Calculated properties

PBEsol on r²SCAN+rVV10 geometries gives a slab of Pca2_1 Hf0.5Zr0.5O2(111) in contact on both sides with the (111) surface of short-circuited platinum electrodes (6 cation planes thick, ordered alloy, fcc Pt strained to fit the film, abrupt single-domain model, polarization counted from cubic fluorite, with 1/2 O removed and 1/2 N added for each outermost cation at its top interface, polarized away from the top interface) (remark: not checked against measurements; an electrode reconstructed in the reference capacitor) a shift of the top interface's electron barrier from the stoichiometric interface's of -0.30 eV.